monoclinic TeS$_2$ (No. 5)
functional: r²SCAN+D3(BJ)
unit-cell edge length a: 7.916 Å
b: 4.185 Å
unit-cell edge length c: 4.904 Å

orthorhombic Co$_3$NiSi$_2$ (No. 31), neutral Ni on the Si site (NiSi) (next to 8 Co and 2 Ni), simulation box of 24 atoms
functional: PBEsol
density of electronic states g(E) within roughly 0.4 eV on either side of the Fermi level: 0.968 states/eV per atom
DOS spin polarization near E$_F$: -24.87 %
total spin magnetic moment of the cell: 7.727 μ_B
maximum local spin moment: 0.768 μ_B

orthorhombic MoCoP (No. 62), neutral Mo vacancy (VMo), supercell size: 24 atoms, reference: pure elements
functional: LDA
remark: doubtful: it includes the strain energy of another functional's geometry
ΔE$_f$: 1.37 eV

(001) orthorhombic NiCuAl surface (No. 63), film thickness 9.5 Å
functional: HSE12s
remark: doubtful: it includes the strain energy of another functional's geometry
surface energy: 1.90 J m-2